Computed values

r2SCAN meta-GGA predicts that thallium hexafluoroarsenate [R-3, rhombohedral] has a hole self-trapping energy of 1.27 eV and a self-trapped hole (STH) level above Ev of 3.10 eV.
r2SCAN+rVV10 gives Y2ThTe3 [P-6m2, hexagonal] a magnetic moment per atom of 0.04 Bohr magnetons per atom.